Calculated properties

Crystal  Symmetry  System  Functional  Remark  Result
Hf₄FePt intermetallic  P4/mcc, #124  Os_{Fe}, 1 out of 4  GGA-PBEsol  -  density of electronic states g(E) within roughly 0.4 eV on either side of the Fermi level 1.085 states/eV per atom
yttrium gold silicide (YAuSi)  P6̄m2, #187  neutral Si_{Au}, 36-site supercell, all Δμ = 0 relative to the elemental phases  PET-OMAD-S (machine-learned potential)  -  E_f 0.3 eV
barium hexafluoronickelate(IV)  R3̄m, #166  (112̄0)-oriented surface, 7.3 Å thick  GGA-PBEsol  -  electron affinity (EA) 7.0 eV
ordered W₀.₅Mo₀.₅STe  Pm, #6  two-dimensional crystal, 3-layer slab  optB86b-vdW  doubtful: the gap is so narrow that the bands may be crossed or inverted  calculated lowest direct band-gap energy E_dir 0.186 eV
V7Al  R-3m  Ge substituting for Al, 1 in 4  LDA  -  density of electronic states g(E) within roughly 0.4 eV on either side of the Fermi level 1.330 states/eV per atom
W₃VSe₅Te₃  Pm, #6  -  LDA  -  density of electronic states g(E) within roughly 0.4 eV on either side of the Fermi level 0.407 states/eV per atom
BaGa₄ intermetallic  I4/mmm, #139  Ca_{Ba}, 1 out of 5  r²SCAN  -  density of electronic states g(E) within roughly 0.4 eV on either side of the Fermi level 0.237 states/eV per atom
HfZrSbAs  P-3m1  (11-20) surface, 3.9 Å film  r²SCAN  -  workfunction 4.6 eV